Calculated properties

1. Cu3Au-type PtCu3, Sn-for-Pt substitution (Sn_{Pt}), 1 in 8: DFT-r2SCAN mean density of states in a window of roughly ±0.4 eV centred on EF 0.283 states/eV per atom
2. LiAgSb2O4 [Pm]: DFT-PBEsol V/N 15 Å^3/atom
3. Au3In [Pm-3m, #221], neutral native Au interstitial (Au_{i}), 32-atom cell, Au-rich: DFT (LDA) (remark: doubtful: it includes the strain energy of another functional's geometry) defect formation energy 0.4 eV
4. AlBAs2 [Cm, #8]: DFT (LDA) computed largest energy gap near the Fermi level 0.433 eV, computed electronic gap between occupied and empty levels 0.433 eV
5. TaCo2 [Fd-3m, #227]: DFT-r2SCAN mean density of states in a window of roughly ±0.4 eV centred on EF 1.005 states/eV per atom, DOS spin polarization near EF 1.35 %, maximum local spin moment 1.397 Bohr magnetons
6. In2SnO5 [Cmcm, #63], Ge-for-In substitution (Ge_{In}), 1 in 8: DFT (LDA) computed largest energy gap near the Fermi level 1.050 eV, computed electronic gap between occupied and empty levels 0.000 eV
7. Ti2Pt3S5Se5 [Cm, #8], sheet, 1 layer: HSE06+D3(BJ) (remark: doubtful: this k-mesh is coarse for a metal) E_vac − E_VBM 6.2 eV
8. Rb4MnBr6 [R-3c, #167]: DFT (LDA) maximum local spin moment 4.790 Bohr magnetons
9. TaRh2Zn [I4/mmm, #139]: DFT-PBEsol mean density of states in a window of roughly ±0.4 eV centred on EF 0.329 states/eV per atom
10. Y2ZnIn [Fm-3m, #225]: DFT-PBEsol mean density of states in a window of roughly ±0.4 eV centred on EF 0.696 states/eV per atom
11. Sc2SeS [P63/mmc], (11-20) surface, 3.7 Å film: DFT-r2SCAN work function φ 3.7 eV
12. Cd4Hg2S3Se3 [Pmm2, #25], I-for-Se substitution (I_{Se}) (site 1 of 3), 1 in 6: DFT-HSE06 (remark: doubtful: it includes the strain energy of another functional's geometry) substitutional energy 1.3 eV